We ran HSE06 on neutral bismuth on the iron site in FeBiO4 (space group I41md) (cell size N_atoms = 36) (remark: doubtful: the cells may be in different spin or electronic states, so their differences needn't come from the stated change) and found that its near-Fermi-level density of states (DOS, window half-width ≈ 0.4 eV) is 0.089 states/eV per atom, its spin polarization ratio near the Fermi energy is -7.25 %, its net spin magnetisation per cell is 15.61 μ_B and its largest local spin magnetic moment μ_spin is 4.071 μ_B.
We ran LDA on an iron substitutional on palladium (next to 3 Au, 5 Mg and 4 Pd) in Mg4Pd5Au4 (space group P-1) (1 in every 10 substituted) and found that its near-Fermi-level density of states (DOS, window half-width ≈ 0.4 eV) is 0.437 states/eV per atom, its spin polarization ratio near the Fermi energy is -24.76 %, its net spin magnetisation per cell is 3.199 μ_B and its largest local spin magnetic moment μ_spin is 2.983 μ_B.
When Pt5Cu2Ga (space group Pbam) is calculated with PBEsol, the near-Fermi-level density of states (DOS, window half-width ≈ 0.4 eV) is 0.635 states/eV per atom.
When a neutral vacancy on the platinum sublattice in Rh6PtGa (space group C2/m) (cell size N_atoms = 32) is calculated with r2SCAN, the near-Fermi-level density of states (DOS, window half-width ≈ 0.4 eV) is 1.121 states/eV per atom.
We ran LDA on a tantalum substitutional on hafnium (3-fold site) in Hf4BiAsP2 (space group P-6m2) (1 in every 16 substituted) and found that its near-Fermi-level density of states (DOS, window half-width ≈ 0.4 eV) is 0.268 states/eV per atom.
We ran PBEsol on Ta2Nb3Mo (space group Amm2) and found that its near-Fermi-level density of states (DOS, window half-width ≈ 0.4 eV) is 1.161 states/eV per atom and its Nb5Mo–Ta5Mo mixing energy (Cmmm endmembers as reference) is 1.788 meV/atom.
When Hf3Zr3NbN8 (space group R-3m) is calculated with BLYP, the near-Fermi-level density of states (DOS, window half-width ≈ 0.4 eV) is 0.323 states/eV per atom.
We ran AM05 on MgPt5Ga (space group P4/mmm) and found that its near-Fermi-level density of states (DOS, window half-width ≈ 0.4 eV) is 0.776 states/eV per atom.
When TaSi2C3 (space group Cmc21) is calculated with r2SCAN, the near-Fermi-level density of states (DOS, window half-width ≈ 0.4 eV) is 0.236 states/eV per atom.
We ran PBEsol on a niobium substitutional on cobalt in delafossite PdCoO2 (25% Nb doping) (remark: doubtful: the average over energy may be far from the value at the Fermi level itself, and can even change the other way) and found that its near-Fermi-level density of states (DOS, window half-width ≈ 0.4 eV) is 0.489 states/eV per atom.
We ran HSE12 on Pd5In (space group R32) and found that its near-Fermi-level density of states (DOS, window half-width ≈ 0.4 eV) is 0.423 states/eV per atom.
We ran r2SCAN on FeRh2Pt9 (space group P4/mmm) and found that its near-Fermi-level density of states (DOS, window half-width ≈ 0.4 eV) is 1.159 states/eV per atom, its spin polarization ratio near the Fermi energy is -4.51 % and its largest local spin magnetic moment μ_spin is 3.581 μ_B.
When neutral arsenic on the cadmium site (4-fold site) in KCd4As3 (space group R-3m) (cell size N_atoms = 32) is calculated with r2SCAN, the near-Fermi-level density of states (DOS, window half-width ≈ 0.4 eV) is 0.119 states/eV per atom.
When a neutral vacancy on the vanadium sublattice (site 1 of 2) in Ta4V2C3 (space group P3m1) (cell size N_atoms = 36) is calculated with MS-B86bl, the near-Fermi-level density of states (DOS, window half-width ≈ 0.4 eV) is 0.450 states/eV per atom.
When BaAu2In (space group R-3m) is calculated with SG4, the near-Fermi-level density of states (DOS, window half-width ≈ 0.4 eV) is 0.548 states/eV per atom.
We ran HSE06 on Au substituting for Al in NbRu2Al (space group Fm-3m) (1 in 8) and found that its near-Fermi-level density of states (DOS, window half-width ≈ 0.4 eV) is 0.271 states/eV per atom.
We ran PBEsol on Pt5In (space group P-62m) and found that its near-Fermi-level density of states (DOS, window half-width ≈ 0.4 eV) is 1.003 states/eV per atom.
When a neutral Se vacancy (site 2 of 2) in La6PtSe3S2 (space group P-1) (36-atom cell) is calculated with r2SCAN, the near-Fermi-level density of states (DOS, window half-width ≈ 0.4 eV) is 0.643 states/eV per atom.
When a neutral Ti vacancy in Ti2NbAl9 (space group I4/mmm) (48-atom cell) is calculated with r2SCAN, the near-Fermi-level density of states (DOS, window half-width ≈ 0.4 eV) is 0.330 states/eV per atom.
We ran HSE06 on CaCu4In8 (space group C2/m) and found that its near-Fermi-level density of states (DOS, window half-width ≈ 0.4 eV) is 0.279 states/eV per atom.
When neutral manganese on the palladium site (site 1 of 5) in MgMnPd14 (space group P4/mmm) (cell size N_atoms = 32) is calculated with PBEsol, the near-Fermi-level density of states (DOS, window half-width ≈ 0.4 eV) is 1.104 states/eV per atom, the spin polarization ratio near the Fermi energy is 1.28 %, the net spin magnetisation per cell is 15.57 μ_B and the largest local spin magnetic moment μ_spin is 3.984 μ_B.
We ran HSE06 on a neutral vacancy on the bismuth sublattice in Ti6Bi2As (space group P31m) (cell size N_atoms = 27) and found that its near-Fermi-level density of states (DOS, window half-width ≈ 0.4 eV) is 0.595 states/eV per atom.
When a neutral Pd-on-Sb antisite in PdCu4Sb (space group F-43m) (24-atom cell) is calculated with rev-vdW-DF2, the near-Fermi-level density of states (DOS, window half-width ≈ 0.4 eV) is 0.406 states/eV per atom.
When a neutral Hf vacancy (site 2 of 3) in Hf3Ta2NbN6 (space group P3m1) (48-atom cell) is calculated with PBEsol, the near-Fermi-level density of states (DOS, window half-width ≈ 0.4 eV) is 0.295 states/eV per atom.